First-principles data

Cu2MgGeTe4 (I-42m, no. 121), temperature: 300, bands: hse06, doping: 19
functional: Boltzmann transport at a constant relaxation time (r²SCAN's bands fitted to HSE06's, with spin-orbit coupling)
n-type Seebeck coefficient S (10¹⁹ cm⁻³, 300 K, CRTA): -234 uV/K
conductivity mass of electrons (n = 10¹⁹ cm⁻³, T = 300 K): 0.34 m₀
N_v*K* (n-type, 10¹⁹ cm⁻³, 300 K): 2.3
maximum n-type power factor at 300 K (τ = 10 fs): 5.6 μW/(cm K²)
doping-optimised n-type power factor along the most favourable axis at 300 K for a 10 fs scattering time: 6.2 μW/(cm K²)
n-type PF_best/PF_worst at 300 K and the optimal doping for the best axis: 1.4